Computed values

crystal	symmetry	system	theory	remark	result
scandium dodecaboride (ScB12)	Fm-3m, no. 225	at 6 GPa	r2SCAN meta-GGA	-	DOS within ~0.4 eV of EF 0.075 states/eV per atom
Y2ScHf3Ir6	Immm, no. 71	-	r2SCAN meta-GGA	-	DOS within ~0.4 eV of EF 0.594 states/eV per atom
gallium arsenide (GaAs)	Cmcm, no. 63	-	WC	-	DOS within ~0.4 eV of EF 0.348 states/eV per atom
NbRu5CuAl5	I-4m2, no. 119	-	r2SCAN+rVV10	-	DOS within ~0.4 eV of EF 0.355 states/eV per atom
CoNiCu3	Fmm2, no. 42	Fmm2 order	r2SCAN meta-GGA	-	DOS within ~0.4 eV of EF 0.579 states/eV per atom; spin polarisation near the Fermi level -49.89 %; maximum site-projected spin moment 1.969 Bohr magnetons; E − E(I4mm ordering) 0.281 meV atom⁻¹
Mg3Pb4S7	R-3m, no. 166	+0.75% shear strain between [1-100] and [0001]	DFT (PBEsol)	-	DOS within ~0.4 eV of EF 0.045 states/eV per atom; strain energy per atom 0.191 meV atom⁻¹; stress in shear 0.366 GPa
Fe5GaIn2	P4/mmm	-	GAM	-	DOS within ~0.4 eV of EF 0.865 states/eV per atom; spin polarisation near the Fermi level -68.58 %; maximum site-projected spin moment 2.975 Bohr magnetons
Co3GaAl2	I4/mmm, no. 139	I4/mmm order with 56% unlike pairs	SCAN	-	DOS within ~0.4 eV of EF 0.495 states/eV per atom
BaIn2	P6/mmm, no. 191	-	DFT (PBEsol)	doubtful	DOS within ~0.4 eV of EF 0.679 states/eV per atom
HfNbF6	I4/mmm	-	AM05	-	DOS within ~0.4 eV of EF 0.849 states/eV per atom
K2CoTe2	Ibam, no. 72	no spin	optB88-vdW	doubtful: the average over energy may be far from the value at the Fermi level itself, and can even change the other way	DOS within ~0.4 eV of EF 0.984 states/eV per atom
CsNpAgS3	Cmcm	+2.4% biaxial strain in the (001) plane	DFT (PBEsol)	-	DOS within ~0.4 eV of EF 1.000 states/eV per atom; spin polarisation near the Fermi level 100 %; maximum site-projected spin moment 2.987 Bohr magnetons; strain energy per atom 6.753 meV atom⁻¹; mean in-plane stress σ∥ (positive = tensile) 1.637 GPa
ZrTi3B2	P-1	-1.5% biaxial strain in the (100) plane	HSE06 hybrid DFT	-	DOS within ~0.4 eV of EF 0.424 states/eV per atom; strain energy per atom 7.251 meV atom⁻¹; mean in-plane stress σ∥ (positive = tensile) -5.777 GPa
indium antimonide (InSb)	Pmna, no. 53	+3% uniaxial strain along [001]	HSE06 hybrid DFT	-	DOS within ~0.4 eV of EF 0.472 states/eV per atom; axial stress under uniaxial loading (tensile positive) 2.262 GPa
NiAlCl6	C2/m, no. 12	-	DFT-LDA	-	DOS within ~0.4 eV of EF 0.378 states/eV per atom; spin polarisation near the Fermi level 58.19 %; maximum site-projected spin moment 0.621 Bohr magnetons
La4NbSe2S	Fmmm, no. 69	-	r2SCAN meta-GGA	-	DOS within ~0.4 eV of EF 0.887 states/eV per atom
CoPt2	I41/amd	spins ferromagnetic	DFT (PBEsol)	-	DOS within ~0.4 eV of EF 1.159 states/eV per atom; spin polarisation near the Fermi level -43.10 %; maximum site-projected spin moment 1.894 Bohr magnetons
Hf3NbO8	Cmmm	+2% uniaxial strain along [001]	HSE06 hybrid DFT	doubtful: a missing or small moment may come from starting with too little spin, or none	DOS within ~0.4 eV of EF 0.250 states/eV per atom
TaNbSe	P4mm	P4mm order with 27% unlike pairs	HSE06+D3(BJ)	-	DOS within ~0.4 eV of EF 0.472 states/eV per atom
MgMnIr2	R-3m, no. 166	-	HSE06 hybrid DFT	-	DOS within ~0.4 eV of EF 0.322 states/eV per atom; maximum site-projected spin moment 4.069 Bohr magnetons
AgCo5Al6	Cmmm, no. 65	-	DFT (PBEsol)	-	DOS within ~0.4 eV of EF 0.500 states/eV per atom; spin polarisation near the Fermi level 14.55 %; G_Hill 80.13 GPa; VRH Young's modulus 208.1 GPa; maximum site-projected spin moment 0.487 Bohr magnetons; polycrystalline Poisson's ratio ν (Hill average) 0.298
LaFeIrSi2	F222, no. 22	F222 order	optB88-vdW	-	DOS within ~0.4 eV of EF 0.529 states/eV per atom
TiCoNiAl	P4222, no. 93	-	PBEsol+SOC	-	DOS within ~0.4 eV of EF 0.835 states/eV per atom; E − E(F-43m ordering) 78.68 meV atom⁻¹
HfZr2Ru4Ge2Si2	Immm, no. 71	on the lattice of HfZr2Ni4Ge2Si2	HSE06 hybrid DFT	-	DOS within ~0.4 eV of EF 0.377 states/eV per atom
W4CoGaS8	F-43m, no. 216	-	DFT (PBEsol)	-	DOS within ~0.4 eV of EF 0.536 states/eV per atom
Sn2Ge11Si	R3m, no. 160	-	SOGGA	doubtful	DOS within ~0.4 eV of EF 0.151 states/eV per atom
TaSi5CGe5	P3m1, no. 156	-	rev-vdW-DF2	-	DOS within ~0.4 eV of EF 0.396 states/eV per atom
TiNb3Se8	P-3m1	on the lattice of TiNb3S8	r2SCAN+D3(BJ)	-	DOS within ~0.4 eV of EF 0.471 states/eV per atom
Al3In4N4P3	Imm2, no. 44	-	DFT-LDA	-	DOS within ~0.4 eV of EF 0.066 states/eV per atom
Sc5TiRu8In2	P2/m	-	r2SCAN meta-GGA	-	DOS within ~0.4 eV of EF 0.760 states/eV per atom; G_Hill 73.50 GPa; VRH Young's modulus 192.3 GPa; polycrystalline Poisson's ratio ν (Hill average) 0.308; longitudinal sound speed in the polycrystalline material 5.595 km/s; polycrystalline transverse sound velocity 2.945 km/s
TaRuCu3Pt	R3m, no. 160	-	BLYP	-	DOS within ~0.4 eV of EF 0.806 states/eV per atom
Ga2Al4N3As3	Cm	-	mBEEF	-	DOS within ~0.4 eV of EF 0.066 states/eV per atom